Calculated properties

According to DD-r2SCANH, dimagnesium silicate (Mg$_{2}$SiO$_{4}$) (space group Fd$\bar{3}$m) has a computed E$_{g}$ of 9.2 eV. Experimentally, Mg2SiO4 (forsterite, Pnma) has a band gap of 7.8 eV.